Computed values

transition-state theory on r2SCAN+rVV10 gives the reaction MoOCl4* + H2 → MoHOCl3* + HCl on amorphous Ta2O5 with 4.7 OH per nm², carrying the product of MoCl5 → MoCl4* + Cl* (with one of the surface's O pulled off it and onto the Mo in the product's settled form) (1.27 nm² cell, gas at 10 Pa) (remark: not checked against measurements; one patch of a glass that a learned potential made; the precursor's own reaction is doubtful; the reference surface relaxed to a lower form; the slab has a lower form) an Arrhenius activation energy of the reaction from the adsorbed state at 250 °C of 1.10 eV, a log10 of the attempt frequency for reaction from the adsorbed state in s⁻¹ at 250 °C of 10.1, a common logarithm of the forward reaction rate coefficient (per second, from the adsorbed state) at 250 °C of -0.5, a log10(k_rev/s⁻¹) at 250 °C of 10.3, an Arrhenius-form activation energy for release of the gaseous product from the surface at 250 °C of 0.38 eV and a log10 of the pre-exponential of the product desorption step in s⁻¹ at 250 °C of 15.2. r²SCAN predicts that the recoil ejection of Cl from the surface of pristine TiN(100) after an uptake of 8.4 Cl atoms nm⁻² (Cl knocked outward at 0° to the surface normal, no atom higher, 1 Cl-Ti bond to the substrate, 0.71 nm² supercell at 0 K) (remark: not checked against measurements) has an energy required to fully detach neutral Cl without re-optimisation of any atomic positions of 3.58 eV. CCSD(T)//PBE0-D3(BJ) gives the gas-phase reaction GeMe3(OtBu) → GeMe2(OtBu) + Me a reaction enthalpy for bond cleavage at 298 K of 335.7 kJ/mol. PBE0-D3(BJ)//ωB97X-D3(BJ) predicts that the gas-phase dissociative ionization e⁻ + GeS → Ge + S⁺ + 2 e⁻ (remark: not checked against measurements; an atom's spin-orbit lowering may be too small) has a thermodynamic threshold (T = 0 K) of 15.96 eV. r2SCAN with semicore states predicts that an O atom (bonded to 3 In and 1 Ga at 1.92 to 2.47 Å) in a-In–Ga–Zn–O with cation ratio In:Ga:Zn = 2:1:1 (quenched, defect-free, sample ID 7) (remark: such values missed their lab check; a learned potential made the glass) has a ¹⁷O NMR quadrupolar coupling parameter C_Q of -2.53 MHz. PBEsol on rescaled r2SCAN geometries predicts that the F_Al–O_i pair (with F off-center) in aluminum (Fm3̄m, no. 225) (separated by 2.66 Å, 1 host atom adjacent to both, 3 Al around F, 4 Al around O, 108-site supercell) (remark: not checked against measurements; takes r2SCAN's k-mesh correction, which is too large for this functional; may include binding to the vacancy beside F; the interaction reaches far, so further shells and periodic images may matter) has a binding energy (positive for attraction) of 0.237 eV. HSE06 on r2SCAN geometries gives an O atom (bonded to 4 In; 2.64 Å from the defect) at an O vacancy holding two H (charge 0; as two H on metals; the missing O was bonded to 3 In and 1 Zn; nearest metals Zn at 1.9 Å, In at 2.1 Å, In at 2.2 Å, In at 2.7 Å and Zn at 3.2 Å) in a-In-Zn-O (cation ratio In:Zn = 1:1) (remark: such values missed their lab check; a learned potential made the glass; the sign means little, as η is near 1) a ¹⁷O NMR quadrupolar coupling parameter C_Q of -1.53 MHz. r2SCAN+rVV10 gives atomic Cl adsorbed on bare CoSi2(111), ending in a Si-Co-Si trilayer (adsorbate density 0.91 nm^-2) a net QTAIM charge of the adsorbate of -0.68 e, a Δφ upon adsorption of -0.11 eV and an absolute Hirshfeld spin moment of the adsorbate of 0.00 μ_B. GGA-PBEsol gives F on an interstitial site at the 90° (edge) 1/2⟨110⟩ dislocation in copper (Fm3̄m, no. 225) (b = 1/2⟨110⟩, ξ ∥ ⟨112⟩, (111) glide plane, defect repeated periodically every 8.7 Å along the line) a dNN(F) in the bulk of 1.92 angstrom and a q_Löwdin(F), bulk of -0.63 e. r2SCAN-D4//PBE0-D3(BJ) gives the gas-phase reaction RuCp(allyl)(CO) → Ru(allyl)(CO) + Cp (remark: not checked against measurements) a reaction enthalpy for bond cleavage at 298 K of 410.5 kJ/mol. ωB97M-V//r2SCAN+rVV10 gives the reaction MoOF4 → MoOF3* + F* at a full inhibitor layer of acetic acid (bound by AcOH + OH* → C2H3O2* + H2O; 3.4 per nm²), less one molecule per cell, on a-SiO₂ (4.1 OH/nm²) (lateral cell area: 1.45 nm²) (remark: not checked against measurements; one patch of a glass that a learned potential made; the slab has a lower form) an energy of the transition state with respect to the separated reactants of 0.43 eV, an activation energy from the adsorbed state of 1.49 eV, a transition-state energy difference between the inhibited and uninhibited surfaces (inhibited − uninhibited, each at its best site) of 0.66 eV and an energy change of reaction from isolated reactants to adsorbed products of 0.17 eV. B2GP-PLYP-D3(BJ)//ωB97X-D3(BJ) predicts that Zr(NH₂)₂⁺ formation from gas-phase ZrCl(NH₂)₂ (e⁻ + ZrCl(NH₂)₂ → Zr(NH₂)₂⁺ + Cl + 2e⁻) (remark: not checked against measurements) has a thermodynamic threshold (T = 0 K) of 11.47 eV.